Calculated properties

1. gaseous CoO(OH)2, name: dihydroxooxocobalt: G0W0@ωB97X-D3(BJ)//ωB97X-D3(BJ) (remark: not checked against measurements) IE of occupied level 7, numbered from the top with degenerate levels merged 12.5 eV, IE of occupied level 8, numbered from the top with degenerate levels merged 12.5 eV, IE of occupied level 9, numbered from the top with degenerate levels merged 12.6 eV, IE of occupied level 10, numbered from the top with degenerate levels merged 13.0 eV, IE of occupied level 11, numbered from the top with degenerate levels merged 13.5 eV, IE of occupied level 12, numbered from the top with degenerate levels merged 14.0 eV
2. SiH3CH3 on Si-terminated Mo3Si(110) with 5.9 I atoms per nm² preadsorbed, cell cross-section 1.35 nm^2: optB88-vdW//rev-vdW-DF2 (remark: the same calculation in rev-vdW-DF2 missed its lab check on clean surfaces; it binds differently on the clean surface) ΔΔE_ads vs. clean surface (positive = weaker binding) 1.00 eV
3. bare Rh(111) surface, C atom (in CH3; bonded to 3 H, and to 2 Rh of the surface; one of 2 alike) of reacted SiMe3(NHSiMe3) (split into C4H13NSi2 (on Rh) and 2 × CH3 (on Rh)), adsorbed at an areal density of 1.01/nm²: RPBE ΔSCF on r²SCAN+rVV10 geometries (remark: not checked against measurements; other products may be lower) core-level C 1s binding-energy shift (relative to C bonded to 3 H and Si in gaseous SiMe3(NHSiMe3), after adding the adsorbate-free surface's work function) -0.56 eV
4. Al3Y [P6_3/mmc, #194], antisite disorder, chemical long-range order 0.00 on a scale from 0 for random to 1 for ordered: LDA on PBEsol geometries (remark: the lattice partly rebuilt itself on relaxing; a cell changed shape, which a film might not allow) g(EF), electronic density of states per atom at the Fermi level 0.52 states/(eV atom), energy per atom relative to the perfect crystal 0.218 eV atom⁻¹
5. a shorted capacitor of tetragonal (P4mm) KNbO3 (001) between Fe(001) electrodes, 17 cation planes thick, ending in KO, bcc Fe strained to fit the film, abrupt single-domain model: PBEsol with a finer k-mesh on r²SCAN+rVV10 geometries (remark: the same calculation in HSE06 missed its lab check; sensitive to the k-mesh; carriers spilled into the film in r2SCAN+rVV10, so barriers and fields reflect a pinned band edge, not the interface) n-type Schottky barrier with polarisation pointing away from the interface 0.25 eV, conduction-band offset from the electrode Fermi level (P toward the interface) -0.32 eV, p-type SBH (polarization away from the interface) 1.29 eV, p-type Schottky barrier with polarisation pointing towards the interface 1.86 eV
6. ordered Ga0.5Al0.5Sb [P-4m2, #115], Ca dopant on an Al site, ordered phase of the alloy: DD-RSH-CAM (remark: this method missed its lab check) highest stable charge state 0.00 e, lowest stable defect charge state -1 e
7. Ti [P6_3/mmc, #194], kink in the close-packed steps (A and B in turn) on the (0001) surface, no reconstruction, from the (-1 3 -2 18) vicinal surface with 9.0 Å wide terraces and a kink-kink distance of 7.2 Å, average of A- and B-type steps: LDA on rescaled PBEsol geometries (remark: the same calculation in r2SCAN+rVV10 missed its lab check; not converged with the slab's thickness or the k-mesh) formation energy per kink 118 meV, estimated mean kink–kink distance for noninteracting thermal kinks at T = 25 °C 15 nm, estimated mean kink–kink distance for noninteracting thermal kinks at T = 200 °C 2.9 nm, estimated mean kink–kink distance for noninteracting thermal kinks at T = 400 °C 1.4 nm
8. CSi [P6_3mc, #186], recoiling Si atom, 4H polytype, PKA on one of the inequivalent sites with 4 C nearest neighbors, 192-atom supercell at 0 K, recoil along [1 -0.61 -0.39 0.7], 33° from the direction to a bonded neighbor, impact parameter 0.7 Å with the Si atom 3.0 Å ahead, single trajectory at a PKA energy of 81 eV: r²SCAN (remark: not checked against measurements) maximum potential energy along the trajectory relative to the perfect crystal 64.47 eV
9. Si-terminated bare CoSi2(111) surface (outermost trilayer Si-Co-Si), C atom (in CH3In; bonded to 3 H and In) of reacted InMe3 (split into CH3In (on Co and Si), CH3 (on Co and Si) and CH3 (on Si)), adsorbed at an areal density of 0.91/nm²: RPBE ΔSCF on r²SCAN+rVV10 geometries (remark: not checked against measurements; other products may be lower) EB(C 1s) + Φ(adsorbate-free surface) − EB(C 1s, C bonded to 3 H and In in gas-phase InMe3) -0.59 eV
10. NiSi [Pnma, #62], Ge-O pair (Ge on Si's site and O off-centre on a vacant Ni site), MnP-type, 96-site supercell, pair separation 2.95 Å, lattice-site separation 2.26 Å, no common host neighbors, O coordinated by 3 Si: r²SCAN shortest O-Si interatomic distance 1.74 angstrom, off-centre shift of oxygen relative to its lattice site 1.15 angstrom
11. the reaction Ta(CH3)3Cl2* → Ta(CH3)2Cl2* + CH3* on Si-terminated TaSi2(10-12) precovered with 3.9 N(CH3)2 per nm², 1.53 nm² cell: harmonic transition-state theory on optB88-vdW//rev-vdW-DF2 (remark: the same calculation in rev-vdW-DF2 missed its lab check on clean surfaces' barriers; the layer rearranges into a higher form than its reference, and a lower one may exist; getting through the layer probably has a higher barrier; may be too fast, as any rise to the separated fragments isn't counted) log10(k1/s⁻¹), forward step, T = 200 °C -18.7, log10(k1/s⁻¹), forward step, T = 300 °C -14.0, log10(k1/s⁻¹), forward step, T = 400 °C -10.8, base-10 logarithm of the reaction probability per incident gas molecule at 300 °C, if not blocked by the layer -25.8
12. rupture of the Si–O linkage of Si(OSiH3)(OH)2-OH (a molecular model of SiO2) on attack by HF together with HCl in water, 3 additional explicit water molecules, 1 M preassociated etchant, associative pathway: ωB97M-V/SMD//B3LYP-D4 (remark: this method missed its lab check) electronic part (gas phase) of the Gibbs activation barrier at 25 °C -50.2 kJ/mol, implicit-solvent correction to the activation free energy at 25 °C 38.6 kJ/mol, vibrational zero-point term in the activation Gibbs energy at T = 25 °C 10.5 kJ/mol, ΔH‡_thermal (25 °C, excl. ZPE) -2.1 kJ/mol, −TΔS‡ at 25 °C 59.3 kJ/mol
13. ordered Hf0.5Zr0.5O2 [Pc, #7], Co dopant on a Hf site, polar o-phase, (001) planes stacked Hf/Zr/Hf/Zr, q = 0, spin state S = 5/2, local symmetry ~C1: PBEsol on HSE06 geometries (remark: a lower, rearranged state exists) integrated spin density summed over all Co sites 3.04 electrons, integrated spin density summed over all Hf sites 0.01 electrons, integrated spin density summed over all O sites 1.92 electrons, integrated spin density summed over all Zr sites 0.03 electrons
14. W_Mg-doped MgZnO2 (Pmc2_1, 3.12% of Mg sites, 6.6×10^20 cm^-3), ordered alloy host, neutral dopants in a periodic supercell, lattice fixed at undoped r2SCAN values, Cs site, without spin-orbit coupling: LAK on r²SCAN geometries (remark: not checked against measurements; another form is close in energy, and other methods may prefer it) average majority-spin W d-level energy in the conduction band above the valence-band edge 4.57 eV, E_min(W d, majority spin, CB) − E_VBM 4.40 eV, top of the majority-spin W d level in the conduction band above the valence band edge 4.72 eV, percent occupancy of the majority-spin W d resonant level in the conduction band 0.0 %, share on W of the majority-spin W d level in the conduction band 64 %
15. transition structure for IrH(SiH3)2(PF3)3 formation from IrH(PF3)3 and Si2H6 by gas-phase oxidative addition, on the S = 0 spin surface: ωB97X-D3(BJ) absolute value of the imaginary frequency 88 cm⁻¹, q_Hirshfeld (first reactant fragment) 0.06 e
16. α-cristobalite SiO2(101) with 4.9 single silanols per nm², reaction O-In(NMe2)2* + H2O → O-In(NMe2)(OH)* + HNMe2 (co-reactant's ligand exchange; following O-H* + In(NMe2)3 → O-In(NMe2)2* + HNMe2; the grafted In is bonded to one O and one OH of the surface), 1.63 nm² cell: transition-state theory on RPBE//r²SCAN+rVV10 (remark: r2SCAN+rVV10 missed its lab check on barriers; a barrierless path may exist; a lower path may exist; the starting surface has a lower form) log10 of the rate constant (s⁻¹) for reaction from the adsorbed state at 100 °C 9.9, log10 of the rate constant (s⁻¹) for reaction from the adsorbed state at 200 °C 10.5, log10 of the rate constant (s⁻¹) for reaction from the adsorbed state at 300 °C 11.0, log10 of the rate constant (s⁻¹) for reaction from the adsorbed state at 400 °C 11.3
17. amorphous InGaZnO4 quenched at 270 K/ps, Zn atom (bonded to 4 O; 3.86 Å from the defect) at two interstitial H from a split H2 (charge 0; as one H on metal and a hydroxyl; the metals nearest to either H are Zn at 1.7 Å, In at 2.1 Å, Zn at 2.5 Å, Zn at 2.5 Å and In at 2.7 Å): r²SCAN (remark: such values missed their lab check; a learned potential made the glass) ⁶⁷Zn quadrupolar coupling constant C_Q -25.4 MHz, quadrupole asymmetry parameter η 0.76
18. wurtzite GaN, complex of an As dopant on a N site and a Li dopant on a Ga site, charge -1, spin 1/2, about C3v symmetry, nucleus: Ga with 4 N at 1.96 to 1.97 Å, 3.49 Å from the atom with the most spin: PBEsol on HSE06 geometries ⁶⁹Ga quadrupole coupling constant 5.29 MHz, ∫(ρ↑ − ρ↓) dV over the atom's Voronoi cell 0.005 electrons
19. short-circuited Mo(110)/HfO2(001)/Mo(110) capacitor with a polar Pca2_1 film, 8 cation planes thick, bcc Mo strained to fit the film, abrupt single-domain model, polarization counted from cubic fluorite, with 1/2 O added for each outermost cation at its top interface, polarized toward the top interface: RPBE on r²SCAN+rVV10 geometries (remark: the same calculation in HSE06 missed its lab check) n-type Schottky barrier with polarisation pointing away from the interface 1.69 eV, conduction-band offset from the electrode Fermi level (P toward the interface) 1.55 eV, p-type SBH (polarization away from the interface) 2.85 eV, p-type Schottky barrier with polarisation pointing towards the interface 3.00 eV
20. gas-phase ligand exchange Ir(acac)(cod) + AlCl3 → Ir(cod)Cl + Al(acac)Cl2, acac: acetylacetonate, cod: 1,5-cyclooctadiene: ωB97M-V//ωB97X-D3(BJ) (remark: not checked against measurements) enthalpy change of the reaction at 298 K -66.4 kJ/mol, ΔrG(100 °C, 1 bar) -74.0 kJ/mol, ΔrG(200 °C, 1 bar) -75.9 kJ/mol, ΔrG(300 °C, 1 bar) -77.8 kJ/mol, ΔrG(400 °C, 1 bar) -79.6 kJ/mol
21. reaction IrCp(CO)2* → Ir(CO)2* + (Cp)* on Ir(111) precovered with 5.6 NH per nm², cell cross-section 1.61 nm^2: harmonic transition-state theory on rev-vdW-DF2 (remark: this method missed its lab check on clean surfaces' barriers; the layer rearranges into a lower form than its reference; the layer has a lower arrangement that the search missed; the barrier may be too high, as the path starts above the reactants' lowest state; counts from the reactant's rearranged layer; the top may be too high, as its layer is in a higher form than the reactant's; the search may have missed a lower arrangement of the layer; no saddle was found on the path; may be too fast, as any rise to the separated fragments isn't counted) log10(k1/s⁻¹), forward step, T = 200 °C -12.6, log10(k1/s⁻¹), forward step, T = 300 °C -7.7, log10(k1/s⁻¹), forward step, T = 400 °C -4.3
22. Si3H8* + Cl* → SiH3SiH2SiH2* + HCl* step on Si-terminated NiSi2(111) bearing a Cl precoverage of 8.7 atoms per nm², cell cross-section 1.15 nm^2: optB88-vdW//rev-vdW-DF2 (remark: the same calculation in rev-vdW-DF2 missed its lab check on clean surfaces' barriers; the barrier may be too high, as the path starts above the reactants' lowest state; the surface itself rearranges; the layer rearranges into a higher form than its reference, and a lower one may exist; only an estimate, as no saddle converged) change in transition-state energy from the clean surface, with both energies relative to the gas 2.44 eV
23. β-Ga2O3 [C2/m], Ca on Ga's site next to a vacancy of O, on the O site with 3 Ga neighbours at a mean 1.91 Å and the Ga site with 6 O neighbours at a mean 2.00 Å, net spin 1 μB at charge 0 and 0 μB at charge -1, in a metastable form at charge -1: HSE06 (remark: one charge is never the lowest (negative U); such energies were too low in their lab check) vertical photoionization energy for electron emission from charge state -1 2.44 eV
24. MgO [Fm-3m], Al on Mg's site next to Li on Mg's site, in its lowest form at each charge: r²SCAN (remark: not checked against measurements) V_rel (q = 0) -4.8 Å³, (dE_f/dε_∥)_min over orientations, (001) biaxial strain, tension positive, q = 0 67 meV/%, biaxial strain coefficient of the defect formation energy ((001) plane, tensile positive), highest value over all orientations, charge state 0 75 meV/%, minimum ∂E_form/∂ε over orientations, uniaxial tension along [110] with lateral relaxation, charge state 0 30 meV/%, dE_f/dε for uniaxial stress ∥ [110] (ε > 0 in tension, q = 0, max. over orientations) 42 meV/%